First-principles data

HSE predicts that the hexagonal Pd1 Y1 Zn1(10-10) surface (P-62m, No. 189) (t_film = 12.5 Å) has an average DOS within approximately ±0.2 eV of the Fermi level of 0.651 states/eV per atom.
r²SCAN predicts that a (110) thin film of Co1 Ir2 (roughly 9 Å in thickness, a {100} face of the cubic parent, outermost cobalt substituted with iron) has an average DOS within approximately ±0.2 eV of the Fermi level of 1.210 states/eV per atom, a spin polarization P close to the Fermi level of 9.74 % and a maximum local spin moment of 3.261 μ_B.
r²SCAN predicts that the trigonal Au2 Bi1 Cu2 Sn3(11-20) surface (P3m1, No. 156) (t_film = 10.7 Å) has an average DOS within approximately ±0.2 eV of the Fermi level of 0.435 states/eV per atom.
r²SCAN predicts that a (10-11) film of Fe3AlGe (about 8 Å thick (on the ordered crystal's own axes), with Ga for the outermost Al) has an average DOS within approximately ±0.2 eV of the Fermi level of 0.552 states/eV per atom, a spin polarization P close to the Fermi level of -27.57 % and a maximum local spin moment of 2.834 μ_B.
GGA-PBEsol predicts that a (110) thin film of Al4 Co5 Fe1 (approximately 8 Å thick, with Sn on the outermost Al sites) has an average DOS within approximately ±0.2 eV of the Fermi level of 0.552 states/eV per atom, a spin polarization P close to the Fermi level of -8.90 % and a maximum local spin moment of 2.731 μ_B.
SG4 predicts that the monoclinic Pt3 S1 Se3 Te2(010) surface (Cm, No. 8) (t_film = 7.8 Å) has an average DOS within approximately ±0.2 eV of the Fermi level of 0.506 states/eV per atom.
rVV10 gives tetragonal La1 Mg2 Pd2 (I4/mmm, No. 139) an average DOS within approximately ±0.2 eV of the Fermi level of 0.480 states/eV per atom.
TM predicts that tetragonal Au1 La1 N1 (P4/nmm, No. 129) has an average DOS within approximately ±0.2 eV of the Fermi level of 0.315 states/eV per atom.